- molecular O₂ trapped interstitially in an amorphous In/Ga/Zn oxide, In:Ga:Zn = 2:1:2: DD-PBE0 (remark: a learned potential made the glass; not checked against measurements, and a related check on crystals missed) σ(U) over sites next to voids 0.42 eV